Computed values

## initially bare α-quartz SiO2(0001), closed by siloxane bridges, after replacing 2.8 O per nm² by S, surface unit cell of 1.44 nm²
r²SCAN+rVV10 results
q_Si from Bader analysis before modification, averaged over surface Si that will bond to 1 added S: 3.36 e
average Bader charge on surface Si atoms with 1 added S, after surface modification: 3.23 e
dbb(Si–O), mean over intact back bonds, before modification, surface Si bonded to 1 added S: 1.611 Å
dbb(Si–O), mean over intact back bonds, after modification, surface Si bonded to 1 added S: 1.620 Å